{"formula": "Sc3SiC", "sg": "Pm-3m", "xc": "BEEF-vdW", "density of states within about 0.2 eV of the Fermi energy [states/eV per atom]": 0.472}
{"formula": "AuAl6Si2", "sg": "P-62m", "xc": "rSCAN", "remark": "doubtful", "density of states within about 0.2 eV of the Fermi energy [states/eV per atom]": 0.323}
{"formula": "SrCa2Al", "sg": "P4mm", "xc": "optPBE-vdW", "density of states within about 0.2 eV of the Fermi energy [states/eV per atom]": 0.835, "average v_F [10⁵ m/s]": 3.474}
{"formula": "ScHf3C2S2", "sg": "P3m1", "xc": "DFT (LDA)", "density of states within about 0.2 eV of the Fermi energy [states/eV per atom]": 0.342}
{"formula": "SrRhP", "sg": "P6_3/mmc", "xc": "DFT-PBEsol", "density of states within about 0.2 eV of the Fermi energy [states/eV per atom]": 0.835, "Hill shear modulus [GPa]": 32.12, "Young's modulus (Voigt–Reuss–Hill average) [GPa]": 86.38, "elastic stiffness c11 [GPa]": 174.7, "elastic stiffness c12 [GPa]": 123.4, "elastic stiffness c13 [GPa]": 47.65}
{"formula": "Zr2TiIr2In3", "sg": "Amm2", "xc": "HSE03", "remark": "doubtful", "density of states within about 0.2 eV of the Fermi energy [states/eV per atom]": 0.218}
{"formula": "HfZrSe2Te2", "sg": "P2/m", "xc": "r2SCAN+D3(BJ)+SOC", "density of states within about 0.2 eV of the Fermi energy [states/eV per atom]": 0.130}
{"formula": "ZrPd5", "sg": "Cmmm", "xc": "DFT-PBEsol", "density of states within about 0.2 eV of the Fermi energy [states/eV per atom]": 0.446}
{"formula": "TaVN2", "sg": "Pmma", "xc": "LDA (VWN)", "density of states within about 0.2 eV of the Fermi energy [states/eV per atom]": 0.370}
{"formula": "In3AlSe6", "sg": "R3", "case": "+1.5% biaxial strain in the (0001) plane", "xc": "rev-vdW-DF2", "density of states within about 0.2 eV of the Fermi energy [states/eV per atom]": 0.137}
{"formula": "Y4FeRuNi2", "sg": "I4/mmm", "xc": "DFT (LDA)", "density of states within about 0.2 eV of the Fermi energy [states/eV per atom]": 0.510}
{"formula": "Sr2LuWO6", "sg": "C2/m", "xc": "AM05", "density of states within about 0.2 eV of the Fermi energy [states/eV per atom]": 0.332}
{"formula": "MgRu2ZnGa2", "sg": "P-3m1", "xc": "DFT-r2SCAN", "density of states within about 0.2 eV of the Fermi energy [states/eV per atom]": 0.429, "direction-averaged Drude plasma frequency [eV]": 4.599, "ab-plane unscreened plasma frequency [eV]": 5.285, "Drude plasma energy ħω_p along the c axis [eV]": 2.756, "orientationally averaged ρλ figure of merit [10⁻¹⁶ Ω m²]": 13.61, "basal-plane ρλ [10⁻¹⁶ Ω m²]": 10.55}
{"formula": "Nb4Ti2Mo3", "sg": "P-3m1", "xc": "DFT-HSE06", "density of states within about 0.2 eV of the Fermi energy [states/eV per atom]": 0.991}
{"formula": "full-Heusler MnCo2Si", "xc": "BLYP", "density of states within about 0.2 eV of the Fermi energy [states/eV per atom]": 0.315, "average v_F [10⁵ m/s]": 5.093, "electron spin polarization in an energy window around E_F [%]": 99.53, "highest spin magnetic moment among all atomic sites [Bohr magnetons]": 3.000, "expt.": "ordered moment 3.6 μB (L21, for Mn)"}
{"formula": "TiRuNiAl", "sg": "F-43m", "xc": "DFT (LDA)", "density of states within about 0.2 eV of the Fermi energy [states/eV per atom]": 0.742, "average v_F [10⁵ m/s]": 3.280}
{"formula": "CoAgTe4", "sg": "P2/m", "case": "at 1 GPa", "xc": "DFT-PBEsol", "density of states within about 0.2 eV of the Fermi energy [states/eV per atom]": 0.543}
{"formula": "Ti3Pt2Si", "sg": "P4/mmm", "case": "on the lattice of Ti3Pt2Ga", "xc": "r2SCAN+SOC", "density of states within about 0.2 eV of the Fermi energy [states/eV per atom]": 0.899}
{"formula": "TiSnPtSe6", "sg": "P3m1", "case": "+3.6% biaxial strain in the (0001) plane", "xc": "SCAN+rVV10", "density of states within about 0.2 eV of the Fermi energy [states/eV per atom]": 0.235, "E_strained − E_unstrained [meV per atom]": 25.89, "average of the two in-plane principal stresses (tension taken as positive) [GPa]": 4.805}
{"formula": "Zr2Pt2GaAl", "sg": "P-6m2", "xc": "PBEsol+SOC", "density of states within about 0.2 eV of the Fermi energy [states/eV per atom]": 0.607}
{"formula": "WMnMoAl", "sg": "F-43m", "xc": "DFT (LDA)", "density of states within about 0.2 eV of the Fermi energy [states/eV per atom]": 1.064, "average v_F [10⁵ m/s]": 2.556, "electron spin polarization in an energy window around E_F [%]": -20.80, "highest spin magnetic moment among all atomic sites [Bohr magnetons]": 1.243}
{"formula": "LaNiGa", "sg": "C2/m", "xc": "DFT-r2SCAN", "density of states within about 0.2 eV of the Fermi energy [states/eV per atom]": 0.682, "direction-averaged Drude plasma frequency [eV]": 4.064, "orientationally averaged ρλ figure of merit [10⁻¹⁶ Ω m²]": 13.68}
{"formula": "Sc4NbTe4", "sg": "C2/m", "case": "on the lattice of Sc4SbTe4", "xc": "vdW-DF-cx", "density of states within about 0.2 eV of the Fermi energy [states/eV per atom]": 0.569}
{"formula": "LuCuSi", "sg": "P6_3mc", "case": "+3% biaxial strain in the (0001) plane", "xc": "WC", "density of states within about 0.2 eV of the Fermi energy [states/eV per atom]": 0.167, "E_strained − E_unstrained [meV per atom]": 21.03, "average of the two in-plane principal stresses (tension taken as positive) [GPa]": 6.502}